fluorinated monoclinic HfO2(001), with 7.6 bridging F per nm², recoil ejection of HfF from the surface, kick along the outward normal to the group HfF as a whole with ligands that it shared with its neighbours, which has 4 Hf-O, 1 Hf-F and 1 F-Hf bonds to the surface and whose Hf lies 1.13 Å below the highest atom, 1.06 nm² cell at 0 K, one trajectory after a recoil of 14.26 eV, the departing fragment being the kicked atoms with any ligands that hung on them, less any that have broken away
functional: r2SCAN molecular dynamics
remark: may be off, as the trajectory didn't conserve energy well
force pulling the departing fragment back (at 184.87 fs): 2.12 eV/Å
force pulling the departing fragment back (at 247.78 fs): -0.35 eV/Å